Formula  Symmetry  Case  Theory  Remark  Barrier to splitting gaseous H2S in RPBE [eV]  Transition-state energy for splitting H2S in RPBE [eV]  Energy of H2S's fragments side by side in RPBE [eV]
Hg5PdPr  P4/mmm  (001) surface plane  RPBE  on (001), next to Pd  0.61  0.61  0.21